| Crystal | Space group | Case | Method | Result |
|---|---|---|---|---|
| hexagonal RbAu5 | P6/mmm, no. 191 | - | r²SCAN | shear modulus of elasticity 27 GPa; E 74 GPa |
| orthorhombic Pt3AuO6 | Cmmm, no. 65 | - | r²SCAN | largest local moment 0.39 Bohr magnetons; magnetization 0.08 T; abs((N_↑ − N_↓)/(N_↑ + N_↓)) at E_F 17 %; energy by which FM order is favored over the best competing order 4.2 meV per magnetic atom |
| rhombohedral NaBO2 | R-3c, no. 167 | - | r²SCAN | ε_∞ 2.37; frequency of the softest optical mode at the Brillouin-zone center 60 cm⁻¹; highest Γ-point phonon frequency including LO–TO splitting 1582 cm⁻¹ |
| tetragonal Mg2ZnN2 | I4/mmm, no. 139 | - | Meep, on r²SCAN with the gap of HSE06 | extinction ratio of the wire grid at 193 nm 41.2 dB; TM transmittance of the wire-grid polarizer at 193 nm 27 % |
| monoclinic Tb4Ga2O9 | P21/c, no. 14 | temperature: 300 | Boltzmann equation in PET-OMat, on a structure that the potential relaxed and DFT didn't | relative coherence contribution to the lattice thermal conductivity at 300 K (BTE, machine-learned potential) 37.00 %; fractional four-phonon scattering rate Γ_4/Γ_tot of heat-carrying phonons at 300 K from the Boltzmann transport equation (BTE) using an ML interatomic potential 10.0 %; phonon MFP at 50% of cumulative κ_L at 300 K from the Boltzmann transport equation with an MLIP 25.4 nm; lattice thermal conductivity κ_a at 300 K (Boltzmann transport, ML potential) 1.73 W/mK; bb component of the lattice thermal conductivity tensor at 300 K (BTE with MLIP force constants) 1.24 W/mK; c-axis phonon thermal conductivity κ_ph at T = 300 K (Boltzmann transport equation, MLFF) 1.28 W/mK |
| Ba3(PO4)2 | R-3m | temperature: 300 | r²SCAN | lattice thermal conductivity κ_L in the c direction at 300 K from the phonon BTE with the r2SCAN functional 2.15 W/mK |
| monoclinic Cu11Zn3GeS15 | Cm, no. 8 | - | r²SCAN | shear modulus of elasticity 25 GPa; E 68 GPa |
| orthorhombic VReS4 | Pnma, no. 62 | - | r²SCAN+rVV10 | crystal density 5.77 g/cm3; decomposition energy (negative if stable) 6 meV atom⁻¹; cohesive energy E_c 5.12 eV/atom |
| cubic Ni6PtO8 | Fm-3m, no. 225 | - | r²SCAN+U | magnetic moment 0.00 μB per atom |
| tetragonal Ti2Ru4BeSi | I41/amd, no. 141 | - | r²SCAN | E_f -0.69 eV/atom |
| orthorhombic BaPt3Zn2 | Cmmm, no. 65 | - | optB86b-vdW | magnetic moment 0.00 μB per atom |
| Na2MgSi | P63/mmc | temperature: 300 | r²SCAN+rVV10 | maximum directional lattice thermal conductivity at 300 K from the Boltzmann transport equation with r2SCAN 3.18 W/mK; average lattice thermal conductivity κ_L at 300 K without isotope scattering (Boltzmann transport equation, r2SCAN) 2.90 W/mK; proportion of heat-carrying phonon scattering due to four-phonon interactions in an r2SCAN BTE calculation at 300 K 8.3 %; Λ at κ_cum/κ_L = 0.5 (r2SCAN phonon BTE, 300 K) 15.4 nm; lattice contribution to the thermal conductivity along a at 300 K (Boltzmann transport, r2SCAN functional) 3.18 W/mK; κ_L along b at 300 K (r2SCAN, phonon BTE) 3.18 W/mK |